We ran r²SCAN on CdNa2SiO4 (Pc) and found that its V/N is 13.7 Å^3/atom.